Simulation summary

Cu₂PdSc₂ (space group I4/mmm); r2SCAN; D(E) averaged from about 0.2 eV below to about 0.2 eV above EF: 0.411 states/eV per atom
MgCuAs (space group P3m1), (11-20) surface, 6.2 Å film; r²SCAN+D3(BJ); ionisation energy: 4.79 eV
(1 0 0) CdMg₂Se₂Te surface (space group Cmc2₁), 19.6 Å thick; PBEsol+D3 (remark: doubtful: it includes the strain energy of another functional's geometry); γ_surf: 0.62 J m⁻²
Al₂B₆N₅P₃ (space group P3m1), substitutional Se impurity at the P site (site 1 of 3), 8.33% Se doping; TM (remark: doubtful); total spin magnetic moment of the cell: 0.249 Bohr magnetons; maximum local spin moment: 0.003 Bohr magnetons